{"compound": "CaCoC2", "space_group": "Amm2, No. 38", "method": "the RPA on formation and cohesion (on r2SCAN's orbitals)", "remark": "from ferromagnetic hcp Co", "ACFDT-RPA formation energy [eV per atom]": -0.07}
{"compound": "L21 Fe2VAl", "method": "the RPA on formation and cohesion (on r2SCAN's orbitals)", "ACFDT-RPA formation energy [eV per atom]": -0.36}
{"compound": "Cu3Al", "space_group": "Pmmn, No. 59", "method": "the RPA on formation and cohesion (on r2SCAN's orbitals)", "ACFDT-RPA formation energy [eV per atom]": -0.18, "cohesive energy in the random-phase approximation [eV per atom]": 3.42, "lab value": "Cu3Al (phase not stated): formation enthalpy -16.8 kcal/mol (298 K)"}
{"compound": "Mo3Si4", "space_group": "I4/mmm, No. 139", "method": "the RPA on formation and cohesion (on r2SCAN's orbitals)", "ACFDT-RPA formation energy [eV per atom]": -0.38, "cohesive energy in the random-phase approximation [eV per atom]": 5.65}